| compound | space group | system | functional | remark | result |
|---|---|---|---|---|---|
| 3C-SiC | F-43m, #216 | Mo at the C position (MoC), Δμi = 0 for all elements, relative to the elemental phases | rev-vdW-DF2 with HSE06 band edges | not converged with the cell's size; not checked against measurements | formation energy with Fermi level in mid gap 7.16 eV; most stable charge with Fermi level in mid gap 2 e |
| unsupported (110) slab of rutile TiO2 (space group P42/mnm) containing 6 cation layers | - | no adsorbates | PBEsol on r2SCAN+rVV10 geometries | not checked against measurements | surface energy (mean of both faces) 0.55 J/m2; magnitude of the difference between its faces' vacuum levels 0.00 eV |
| surface reaction RuO4_ads → RuO3_ads + O_ads on Ru(0001) with 5.9 × 10¹⁴ cm⁻² of preadsorbed NH | - | periodic surface cell of 1.02 square nanometres | harmonic transition-state theory on optB88-vdW//rev-vdW-DF2 | the same calculation in rev-vdW-DF2 missed its lab check on clean surfaces' barriers; may be too fast, as any rise to the separated fragments isn't counted | log10 of the reaction probability per collision from the gas (300 °C, if the layer doesn't block it) 0.0 |
| LaPt | Cmcm, #63 | at the r2SCAN equilibrium geometry, lattice constants ordered a < c < b | HSE06 | - | ballistic conductance per area (across the (001) plane) 0.763 ×10¹⁵ S/m²; ballistic conductance per area (across the (100) plane) 0.595 ×10¹⁵ S/m²; ballistic conductance per area (across the (010) plane) 0.515 ×10¹⁵ S/m²; ballistic conductance per area (across the (110) plane) 0.605 ×10¹⁵ S/m²; ballistic conductance per area (across the (101) plane) 0.714 ×10¹⁵ S/m²; ballistic conductance per area (across the (011) plane) 0.730 ×10¹⁵ S/m² |
| O_i in amorphous InGaZnO4 | - | charge -2, as an oxide ion, with O bonded to Ga at 1.90 Å, Zn at 2.05 Å, In at 2.19 Å, Zn at 2.20 Å | r2SCAN | a learned potential made the glass | highest harmonic wavenumber of the defect's atoms, with the host held 531 cm-1; Bader charge of that O -1.32 e |
| Au on Zr's site in amorphous Zr61Ni39 | - | mean over sites | PBEsol on r2SCAN geometries | not checked against measurements; a learned potential made the glass; only 2 sites gave a value | substitution energy (against bulk Au and bulk Zr) -0.30 eV |
| gaseous Pd(acac)2 | - | name: bis(acetylacetonato)palladium | ωB97M-V//ωB97X-D3(BJ) | - | C 2p share of the orbital emptied by vertical ionization 41 %; O 2p share of the orbital emptied by vertical ionization 38 %; Pd 4d share of the orbital emptied by vertical ionization 17 %; root-mean-square radius of the orbital emptied by vertical ionization 2.3 Å |
| *CH2 + *O → *CH + *OH on Mo(321) | - | - | RPBE//rev-vdW-DF2 | - | activation barrier from the separately adsorbed reactants 1.01 eV |
| gaseous SiEt(OMe)2 | - | name: ethyldimethoxosilicon | r2SCAN-D4//ωB97X-D3(BJ) | not checked against measurements | vertical ionization energy 7.16 eV; adiabatic ionization energy 5.98 eV; vertical electron affinity 0.24 eV; adiabatic electron affinity 0.99 eV; anion vertical detachment energy 1.70 eV |
| beta-Ga2O3 | C2/m | Ge on Ga's site, tetrahedral Ga site, charge +1, no free-carrier scattering, 1e20 defects/cm³ | HSE06 (partly with r2SCAN force constants) + T-matrix and Boltzmann transport | the same calculation in r2SCAN missed its lab check on dopants that give free carriers; the defect's scattering is probably a little low; the longest shear waves are probably too slow | mean phonon-defect scattering rate from the force-constant change alone (1 THz) 0.030 ns⁻¹ |
| Sb in place of one Pt atom 1.0 Å below the Si-terminated PtSi(011) surface | - | axes b < a < c, Sb relaxes off the site | BEEF-vdW on rescaled rev-vdW-DF2 geometries | the same calculation in rev-vdW-DF2 missed its lab check on pure metals | substitution energy (Sb taken from gaseous SbH3 minus 3/2 H2, Pt returned to solid Pt) -0.07 eV |
| Si | - | O-F pair (O_i–F_i), charge 0, spin 1/2, about Cs symmetry, nucleus: Si with 4 Si at 2.33 to 2.36 Å, 5.45 Å from the atom with the most spin | HSE06 | this charge is never the stable one; the isotropic part lacks core polarization | isotropic ²⁹Si hyperfine coupling a -20.7 MHz; axial ²⁹Si hyperfine coupling b (A∥ = a + 2b) -0.88 MHz |
| added Ru atom in a-Ta3N5 | - | charge state q = +3, electron chemical potential at midgap, average over the cells' most stable sites | DD-PBE0 on r2SCAN geometries | not checked against measurements; a learned potential made the glass; the glass settled further in some cells | solution energy (against a free Ru atom) -6.49 eV |
| added Ag atom in a-Ru80P20 | - | inserted into the largest voids, then relaxed, average over sites | RPBE on r2SCAN geometries | not checked against measurements; a learned potential made the glass | solution energy (against bulk Ag) 1.71 eV; solution energy at the easiest hop's saddle (against bulk Ag) 3.32 eV |
| free pair of neutral potassium and antimony atoms | - | lowest electronic state found, positive when Sb carries the partial positive charge | scalar-relativistic r2SCAN | - | dipole moment (2 Å apart) -6.60 D; dipole moment (2.2 Å apart) -6.95 D; dipole moment (2.4 Å apart) -7.66 D; dipole moment (2.6 Å apart) -8.38 D; dipole moment (2.8 Å apart) -8.27 D |
| an isolated pair of neutral Tc and Ag atoms | - | lowest electronic state found | scalar-relativistic r2SCAN | - | highest occupied orbital energy (0.35 Å apart) -4.14 eV; highest occupied orbital energy (0.4 Å apart) -4.82 eV; highest occupied orbital energy (0.45 Å apart) -4.22 eV; highest occupied orbital energy (0.5 Å apart) -4.35 eV; highest occupied orbital energy (0.6 Å apart) -4.61 eV; highest occupied orbital energy (0.7 Å apart) -3.72 eV |